First-principles data

Q: What does r²SCAN give for Mg₂PbBe₂Te₅ (space group R3m, rhombohedral)?
A: The volume is 31.0 Å³ per atom.

Task: estimate the r2SCAN+rVV10 result for SnGe₃Se₂Te₂ (space group R3m, rhombohedral).
Answer: electron band mass 0.31 m_0